DFT results

According to r2SCAN, magnesium aluminate (MgAl₂O₄) (P3m1, no. 156) has a mean Bader charge (Mg) of 1.75 e, a mean Bader charge (Al) of 2.58 e and a mean Bader charge (O) of -1.73 e.
According to r2SCAN+rVV10, RbSiAsS₄ (P2₁/m, no. 11) has a mean Bader charge (Rb) of 0.85 e, a mean Bader charge (Si) of 2.68 e, a mean Bader charge (As) of 0.96 e and a mean Bader charge (S) of -1.12 e.